Calculated properties

Hf2W3Re (space group #194) / r2SCAN meta-GGA / rigidity modulus 93.2 GPa / E 248 GPa